Computed values

With ωB97M-V//ωB97X-D3(BJ), we obtain for the gas-phase dissociative electron attachment e⁻ + NiCp(OH) → Ni(OH) + Cp⁻ (remark: not checked against measurements) a thermochemical threshold energy at 0 K of 1.65 eV.